Calculated properties

CaBi2Pb (space group P4/mmm, No. 123), [100] axis strained uniaxially by +1% | DFT (PBEsol) | density of states within about 0.2 eV of the Fermi energy: 0.592 states/eV per atom | ⟨vF⟩: 6.830 10⁵ m/s | elastic strain energy: 0.088 meV/atom | longitudinal stress in uniaxial tension (+) or compression (−): 0.161 GPa